DFT results

With DFT-r2SCAN, we obtain for the (30-31) surface of ScNi6Ge4 (P-6m2) (no spin) a specific surface energy of 1.6 J/m^2.
With r2SCAN+rVV10, we obtain for the (10-10) face of hexagonal BiSc2Te (#187) a specific surface energy of 0.9 J/m^2.
Calculations on the (001) face of orthorhombic RuBa2O3 (#71) with r2SCAN+rVV10 yield a specific surface energy of 0.7 J/m^2.
Calculations on the (01-12) face of rhombohedral Rh3NiCa2 (#166) (non-spin-polarized) with DFT-r2SCAN yield a specific surface energy of 1.6 J/m^2.